First-principles data

Crystal; Symmetry; System; observed; Method; Formation energy [eV per atom]
YCo2Al3Si2O12; I41/acd; -; -; r2SCAN+U; -3.0
cobalt monogermanide; P63/mcm; non-spin-polarized; -; r²SCAN; -0.1
ReAlSi; I4mm; -; -; GGA-PBEsol; -0.5
MoO3; P212121; -; MoO3 (Pnma): formation enthalpy -753.6 kJ/mol, or -1.953 eV/atom; r2SCAN+U; -1.9
Sc4RuCl6; Pbam; -; -; r2SCAN+rVV10; -2.0
AgSi2P3; Cmc21; -; -; r2SCAN+rVV10; -0.2
ordered Hf0.4Zr0.6Ge; R-3m; -; -; r²SCAN; -0.8
TiWC2; R3m; -; -; r²SCAN; -0.6
Cd3ZnNb4O14; C2; -; -; GGA-PBEsol; -2.1
Zr8Ge8Sb3AsTe4; Cmm2; -; -; r²SCAN; -0.8
dicobalt germanide; Pnma; -; -; r²SCAN; 0.0
raspite (PWO); P21/c; -; PbWO4 (tetragonal, I41/a): formation enthalpy -1121.3 kJ/mol (298 K); r²SCAN; -2.1
Y7Sc4AlN12; Cm; -; -; r2SCANh; -1.9
WSi2N4; P63/mmc; -; -; r2SCAN+rVV10; -1.2
Os3Zn2B2; P63/mmc; -; -; r²SCAN; -0.1
Ti4AlC2Cl; P63/mmc; -; -; r²SCAN; -0.9
K2SrB3CN2; C2; -; -; r2SCAN+rVV10; -0.7
Sr3WN4; Pmn21; -; -; r2SCANh; -1.1
FeThO3; Pnma; -; -; r2SCAN+U; -3.0
CsAgPaAsSe2; Cmcm; -; -; r²SCAN; -1.2
Fe2Ag3B; P-3m1; -; -; r²SCAN; 0.1
Ba12Ga3O4; Im-3; -; -; r2SCAN+rVV10; -1.3
RaLa2O4; Pnma; -; -; r²SCAN; -3.4
(NH4)3MgZn4In2F15; C2; -; -; r²SCAN; -1.8
V6CoSi; Pm-3; -; -; r²SCAN; -0.3
KLi2Ba2F7; I4/mmm; -; -; r2SCAN+rVV10; -3.6
V3WRe4OsAl; I4/mmm; -; -; r²SCAN; -0.3
Rh3PbSn2; P6/mmm; non-spin-polarized; -; r²SCAN; -0.4
Co2NiSi; I-4m2; -; -; r²SCAN; -0.2
Mn5FeCr6N12; Cm; -; -; r²SCAN; -0.6
Pd5AuSn2; P4/mmm; -; -; r²SCAN; -0.4
Gd10Lu3Sc3O24; R-3; -; -; r²SCAN; -3.7